Calculated properties

Calculations on InGa7O12 (No. 2) with r²SCAN yield an In-site Vzz of 5.01 ×10²¹ V/m², a (Vxx − Vyy)/Vzz at the In site of 0.89, an In quadrupolar coupling magnitude of 93.6 MHz and a highest NQR transition frequency for In of 14.6 MHz.

Calculations on Zr5Ga2Bi (I4/mcm) with r²SCAN yield a Ga-site Vzz of -4.64 ×10²¹ V/m², a (Vxx − Vyy)/Vzz at the Ga site of 0.98, a Ga quadrupolar coupling magnitude of 19.2 MHz, a highest NQR transition frequency for Ga of 11.0 MHz, a Bi-site Vzz of 6.00 ×10²¹ V/m² and a (Vxx − Vyy)/Vzz at the Bi site of 0.00.

With r²SCAN, we obtain for BaAg2Sn2 (I4/mmm) a Sn-site Vzz of 9.18 ×10²¹ V/m² and a (Vxx − Vyy)/Vzz at the Sn site of 0.00.

With r²SCAN+rVV10, we obtain for C12H12Cl4N10Zn (No. 2) a Zn-site Vzz of -2.25 ×10²¹ V/m², a (Vxx − Vyy)/Vzz at the Zn site of 0.71, a Zn quadrupolar coupling magnitude of 6.64 MHz and a highest NQR transition frequency for Zn of 1.84 MHz.

With r²SCAN, we obtain for PdAu6Zn2 (No. 12) a Pd-site Vzz of -5.30 ×10²¹ V/m², a (Vxx − Vyy)/Vzz at the Pd site of 0.40, a Pd quadrupolar coupling magnitude of 84.6 MHz, a highest NQR transition frequency for Pd of 24.7 MHz, a Zn-site Vzz of -1.51 ×10²¹ V/m² and a (Vxx − Vyy)/Vzz at the Zn site of 0.57.

Calculations on RbK2InBr4 (P2/m) with r²SCAN+rVV10 yield a Rb-site Vzz of -0.58 ×10²¹ V/m², a (Vxx − Vyy)/Vzz at the Rb site of 0.79, a Rb quadrupolar coupling magnitude of 1.86 MHz, a highest NQR transition frequency for Rb of 1.02 MHz, an In-site Vzz of -0.55 ×10²¹ V/m² and a (Vxx − Vyy)/Vzz at the In site of 0.01.

Calculations on ScMg2Co9 (No. 166) with r²SCAN yield a Sc-site Vzz of 3.75 ×10²¹ V/m², a (Vxx − Vyy)/Vzz at the Sc site of 0.00, a Sc quadrupolar coupling magnitude of 20.0 MHz, a highest NQR transition frequency for Sc of 4.28 MHz, a Mg-site Vzz of 0.17 ×10²¹ V/m² and a (Vxx − Vyy)/Vzz at the Mg site of 0.00.

With r²SCAN+rVV10, we obtain for Pd2RhTe6 (P-31m) a Pd-site Vzz of 2.08 ×10²¹ V/m², a (Vxx − Vyy)/Vzz at the Pd site of 0.00, a Pd quadrupolar coupling magnitude of 33.2 MHz, a highest NQR transition frequency for Pd of 9.97 MHz, a Rh-site Vzz of 2.32 ×10²¹ V/m² and a (Vxx − Vyy)/Vzz at the Rh site of 0.00.

Calculations on La7BBr12 (No. 148) with r²SCAN+rVV10 yield a B-site Vzz of 0.009 ×10²¹ V/m², a (Vxx − Vyy)/Vzz at the B site of 0.00, a B quadrupolar coupling magnitude of 0.0087 MHz and a highest NQR transition frequency for B of 0.0044 MHz.

With r²SCAN+rVV10, we obtain for TlIn2Br3 (No. 11) a Tl-site Vzz of 3.59 ×10²¹ V/m² and a (Vxx − Vyy)/Vzz at the Tl site of 0.22.

Calculations on Mg2MnSnO6 (No. 146) with r²SCAN+U yield a Mn-site Vzz of -0.073 ×10²¹ V/m², a (Vxx − Vyy)/Vzz at the Mn site of 0.00, a Mn quadrupolar coupling magnitude of 0.583 MHz, a highest NQR transition frequency for Mn of 0.175 MHz, a Sn-site Vzz of 2.16 ×10²¹ V/m² and a (Vxx − Vyy)/Vzz at the Sn site of 0.00.

Calculations on Hf6Ga2Al (No. 189) with r²SCAN yield a Ga-site Vzz of 6.52 ×10²¹ V/m², a (Vxx − Vyy)/Vzz at the Ga site of 0.00, a Ga quadrupolar coupling magnitude of 27.0 MHz, a highest NQR transition frequency for Ga of 13.5 MHz, an Al-site Vzz of 0.35 ×10²¹ V/m² and a (Vxx − Vyy)/Vzz at the Al site of 0.00.

Calculations on NiPt2Ag (No. 166) with r²SCAN yield a Ni-site Vzz of -1.83 ×10²¹ V/m², a (Vxx − Vyy)/Vzz at the Ni site of 0.00, a Ni quadrupolar coupling magnitude of 7.17 MHz, a highest NQR transition frequency for Ni of 3.58 MHz, an Ag-site Vzz of -2.73 ×10²¹ V/m² and a (Vxx − Vyy)/Vzz at the Ag site of 0.00.

With r²SCAN, we obtain for Ta4NbRh5 (No. 123) a Nb-site Vzz of -1.36 ×10²¹ V/m², a (Vxx − Vyy)/Vzz at the Nb site of 0.00, a Nb quadrupolar coupling magnitude of 10.5 MHz and a highest NQR transition frequency for Nb of 1.75 MHz.

Calculations on C15H13N3OS2 (No. 2) with r²SCAN+rVV10 yield an O-site Vzz of -15.7 ×10²¹ V/m², a (Vxx − Vyy)/Vzz at the O site of 0.12, an O quadrupolar coupling magnitude of 9.72 MHz and a highest NQR transition frequency for O of 2.91 MHz.

Calculations on RbMg2Cd2Sb3 (No. 47) with r²SCAN+rVV10 yield a Rb-site Vzz of -0.56 ×10²¹ V/m², a (Vxx − Vyy)/Vzz at the Rb site of 0.19, a Rb quadrupolar coupling magnitude of 1.81 MHz, a highest NQR transition frequency for Rb of 0.911 MHz, a Mg-site Vzz of -1.05 ×10²¹ V/m² and a (Vxx − Vyy)/Vzz at the Mg site of 0.85.

Calculations on Ti3Nb3Si2 (No. 155) with r²SCAN yield a Ti-site Vzz of 1.40 ×10²¹ V/m², a (Vxx − Vyy)/Vzz at the Ti site of 0.56, a Ti quadrupolar coupling magnitude of 8.39 MHz, a highest NQR transition frequency for Ti of 1.74 MHz, a Nb-site Vzz of 14.9 ×10²¹ V/m² and a (Vxx − Vyy)/Vzz at the Nb site of 0.08.

Calculations on TiNb6Mo (No. 65) with r²SCAN yield a Ti-site Vzz of -0.85 ×10²¹ V/m², a (Vxx − Vyy)/Vzz at the Ti site of 0.70, a Ti quadrupolar coupling magnitude of 5.09 MHz, a highest NQR transition frequency for Ti of 1.03 MHz, a Mo-site Vzz of 0.91 ×10²¹ V/m² and a (Vxx − Vyy)/Vzz at the Mo site of 0.88.

Calculations on BaRhPdBi2 (P21/m) with r²SCAN+rVV10 yield a Pd-site Vzz of 3.99 ×10²¹ V/m², a (Vxx − Vyy)/Vzz at the Pd site of 0.55, a Pd quadrupolar coupling magnitude of 63.7 MHz and a highest NQR transition frequency for Pd of 18.1 MHz.

Calculations on La4BiNSe2 (No. 63) with r²SCAN+rVV10 yield a Bi-site Vzz of 41.0 ×10²¹ V/m², a (Vxx − Vyy)/Vzz at the Bi site of 0.20, a Bi quadrupolar coupling magnitude of 419 MHz, a highest NQR transition frequency for Bi of 69.5 MHz, a N-site Vzz of 1.10 ×10²¹ V/m² and a (Vxx − Vyy)/Vzz at the N site of 0.16.

Calculations on Cu2SiSeS2 (Imm2) with r²SCAN yield a Cu-site Vzz of 3.06 ×10²¹ V/m², a (Vxx − Vyy)/Vzz at the Cu site of 0.02, a Cu quadrupolar coupling magnitude of 16.3 MHz, a highest NQR transition frequency for Cu of 8.13 MHz, a Si-site Vzz of -3.52 ×10²¹ V/m² and a (Vxx − Vyy)/Vzz at the Si site of 0.46.

With r²SCAN, we obtain for Nb2CrRh9 (P4/mmm) a Nb-site Vzz of -0.65 ×10²¹ V/m², a (Vxx − Vyy)/Vzz at the Nb site of 0.00, a Nb quadrupolar coupling magnitude of 5.06 MHz, a highest NQR transition frequency for Nb of 0.844 MHz, a Cr-site Vzz of 0.74 ×10²¹ V/m² and a (Vxx − Vyy)/Vzz at the Cr site of 0.00.

Calculations on Cs2KLuF6 (I4/m) with r²SCAN yield a Cs-site Vzz of -1.55 ×10²¹ V/m², a (Vxx − Vyy)/Vzz at the Cs site of 0.00, a Cs quadrupolar coupling magnitude of 0.128 MHz, a highest NQR transition frequency for Cs of 0.028 MHz, a K-site Vzz of 0.067 ×10²¹ V/m² and a (Vxx − Vyy)/Vzz at the K site of 0.00.

With r²SCAN+rVV10, we obtain for SrGeS3 (No. 12) a Sr-site Vzz of 4.10 ×10²¹ V/m², a (Vxx − Vyy)/Vzz at the Sr site of 0.13, a Sr quadrupolar coupling magnitude of 30.2 MHz, a highest NQR transition frequency for Sr of 5.03 MHz, a Ge-site Vzz of 7.86 ×10²¹ V/m² and a (Vxx − Vyy)/Vzz at the Ge site of 0.99.